Within r2SCAN+rVV10, an antipolar o-ZrO$_2$ (100) film (Pbca, freestanding, 6 cation layers thick) (indexed with a = 10.1 Å, b = 5.3 Å, c = 5.1 Å, coverage of 1 HCl per 27 Å² on each surface) (remark: not checked against measurements; sensitive to the arrangement of H) is found to have a magnitude of the difference between its faces' vacuum levels of 0.00 eV and a change in ionisation energy from the bare film (from the bulk band edge, mean of both faces) of 0.63 eV.

a free-standing (011) slab of monoclinic (P21/c) HfO$_2$ with 8 cation layers (37 Å² surface cell, 3 H$_2$O added to each of the top and bottom faces) was studied in r2SCAN+rVV10 (remark: not checked against measurements; sensitive to the arrangement of H), where its magnitude of the difference between its faces' vacuum levels equals 0.01 eV and its change in ionisation energy from the bare film (from the bulk band edge, mean of both faces) equals -0.47 eV.

Within LDA on r2SCAN+rVV10 geometries, a free-standing brookite TiO$_2$ nanosheet with (100) faces and 6 cation layers (indexed with a = 9.2 Å, b = 5.4 Å, c = 5.1 Å, coverage of 1 NH$_3$ per 28 Å² on each surface) (remark: not checked against measurements; sensitive to the arrangement of H) is found to have a magnitude of the difference between its faces' vacuum levels of 0.00 eV.

Within r2SCAN on r2SCAN+rVV10 geometries, an unsupported (0001) slab of corundum-type α-Al$_2$O$_3$ (space group R$\bar{3}$c) containing 8 cation layers (indexed with a = 4.8 Å, b = 4.8 Å, c = 13.0 Å, coverage of 3 H$_2$O per 20 Å² on each surface) (remark: not checked against measurements; sensitive to the arrangement of H) is found to have a magnitude of the difference between its faces' vacuum levels of 0.01 eV.

Within HSE06 on r2SCAN+rVV10 geometries, a substrate-free Hf$_{0.5}$Zr$_{0.5}$O$_2$ film 6 cation layers thick, cut parallel to the (001) plane of the tetragonal P42/nmc crystal (indexed using lattice parameters 3.6, 3.6 and 5.2 Å, alternating planes of hafnium and zirconium, uptake of 1 NH$_3$ per 26 Å² cell on each face) (remark: not checked against measurements; the film left that phase as it relaxed, and what it became depends on the search; sensitive to the arrangement of H) is found to have a magnitude of the difference between its faces' vacuum levels of 0.00 eV.

Within r2SCAN+rVV10, a free-standing (110) film of 10 cation layers cut from zinc blende (F-43m) AlN (3 HF adsorbed per side per 54 Å², (2×2) surface unit cell, indices of the 4.4 × 4.4 × 4.4 Å bulk cell) (remark: not checked against measurements; sensitive to the arrangement of H) is found to have a magnitude of the difference between its faces' vacuum levels of 0.00 eV and a change in ionisation energy from the bare film (from the bulk band edge, mean of both faces) of 1.56 eV.

Within PBEsol on r2SCAN+rVV10 geometries, a free-standing β-Ga$_2$O$_3$ (010) slab (C2/m phase) with 10 cation layers (indexed with a = 12.2 Å, b = 3.0 Å, c = 5.8 Å, coverage of 7 H$_2$O per 69 Å² on each surface) (remark: not checked against measurements; some molecules are loosely bound and turn easily; sensitive to the arrangement of H) is found to have a magnitude of the difference between its faces' vacuum levels of 0.00 eV.

a free-standing (01-11) film of 6 cation layers cut from hexagonal (P-3m1) La2O3 (indexed on a 3.9 × 3.9 × 6.1 Å cell, 2×1 cell, with 3 × (O replaced by NH) on each face per 55 Å² cell) was studied in r2SCAN on r2SCAN+rVV10 geometries (remark: not checked against measurements; sensitive to the arrangement of H), where its magnitude of the difference between its faces' vacuum levels equals 0.00 eV.